First-principles data

BeAl2O4 [Pnma]
functional: rev-vdW-DF2
K0: 220 GPa
observed: bulk modulus = 242 GPa (olivine, single crystal, 300 K, isothermal, K' fixed at 4, natural sample, high-pressure X-ray diffraction)

ilmenite cobalt titanium trioxide
functional: BLYP
heat of formation: -2.22 eV atom⁻¹
observed: formation enthalpy = -1207 kJ/mol (298 K)